## gas-phase dissociative ionization e⁻ + TaCl4(OiPr) → TaCl4⁺ + OiPr + 2 e⁻
B2GP-PLYP-D3(BJ)//ωB97X-D3(BJ) results
remark: not checked against measurements
thermochemical threshold E<sub>th</sub>(0 K): 11.47 eV

## dissociative electron ionisation of an isolated CaO molecule into Ca⁺, neutral O and 2 outgoing electrons
ωB97M-V//ωB97X-D3(BJ) results
remark: not checked against measurements
thermochemical threshold E<sub>th</sub>(0 K): 10.01 eV

## gas-phase dissociative electron attachment e⁻ + BiPh → Bi⁻ + Ph
r2SCAN-D4//ωB97X-D3(BJ) results
remark: not checked against measurements
thermochemical threshold E<sub>th</sub>(0 K): 1.02 eV

## electron-induced heterolytic cleavage of gas-phase Te(NH<sub>2</sub>) into the Te cation and the NH<sub>2</sub> anion
B2GP-PLYP-D3(BJ)//ωB97X-D3(BJ) results
remark: not checked against measurements
thermochemical threshold E<sub>th</sub>(0 K): 10.43 eV

## the gas-phase dissociative electron attachment e⁻ + ZnCl2(OH2) → ZnCl(OH2)⁻ (as loosely held pieces) + Cl
CCSD(T)//ωB97X-D3(BJ) results
remark: not checked against measurements
thermochemical threshold E<sub>th</sub>(0 K): 2.46 eV

## the gas-phase dissociative electron attachment e⁻ + HfCl4(AsH3) → HfCl4⁻ + AsH3
r2SCAN-D4//ωB97X-D3(BJ) results
remark: not checked against measurements
thermochemical threshold E<sub>th</sub>(0 K): -0.87 eV

## electron-attachment-induced cleavage of vapor-phase TaFCl<sub>2</sub> into neutral TaFCl and the atomic chlorine anion
ωB97M-V//ωB97X-D3(BJ) results
remark: not checked against measurements; a ground state's spin is unsure; spin-contaminated
thermochemical threshold E<sub>th</sub>(0 K): 1.44 eV

## dissociative ionization of gaseous SiHI<sub>2</sub> into SiHI + I⁺ + 2 e⁻ by electron impact
PBE0-D3(BJ)//ωB97X-D3(BJ) results
remark: not checked against measurements
thermochemical threshold E<sub>th</sub>(0 K): 12.50 eV

## gas-phase ion-pair formation e⁻ + AlH3(NHMe2) → AlH2(NHMe2)⁺ + H⁻ + e⁻
CCSD(T)//ωB97X-D3(BJ) results
remark: not checked against measurements
thermochemical threshold E<sub>th</sub>(0 K): 8.33 eV

## electron-impact production of Cl⁺ from gaseous SeCl with neutral Se and 2 free electrons in the final state
PBE0-D3(BJ)//ωB97X-D3(BJ) results
remark: not checked against measurements
thermochemical threshold E<sub>th</sub>(0 K): 15.79 eV

## the gas-phase dissociative electron attachment e⁻ + BCl(NMe3) → B(NMe3) + Cl⁻
CCSD(T)//ωB97X-D3(BJ) results
remark: not checked against measurements
thermochemical threshold E<sub>th</sub>(0 K): 1.31 eV

## gas-phase dissociative ionization e⁻ + InH(NEtMe) → InH⁺ + NEtMe + 2 e⁻
PBE0-D3(BJ)//ωB97X-D3(BJ) results
remark: not checked against measurements
thermochemical threshold E<sub>th</sub>(0 K): 8.97 eV